PBEsol+SOC run on AlIrRhY2 [Imm2, orthorhombic] finished: resistivity rise at 300 K = 0.35 % per K, resistivity at 77 K = 8.6 μΩ cm, resistivity of 8nm wire along best of three axes at 300 K = 30 μΩ cm, current weighted mean free path at 300 K = 5.1 nm, Drude lifetime at 300 K = 11 fs, electronic thermal conductivity by Wiedemann Franz at 300 K = 15 W/(m K)